Computed values

one N atom replacing one O atom in a-InGaZnO4 at a reduced density of 4.75 g/cm³, O site originally coordinated by two Ga at 1.83 and 1.85 Å and one Zn at 1.90 Å by HSE (remark: a learned potential made the glass; not checked against measurements, and a related check on crystals missed; one site in one model) -> V_O filling energy per ½N2 (charge 0 vacant, -1 occupied, ε_F at the CBM, negative if energy is released) 0.66 eV, V_O filling energy per ½N2 (charge +2 vacant, -1 occupied, ε_F at the CBM, negative if energy is released) -0.10 eV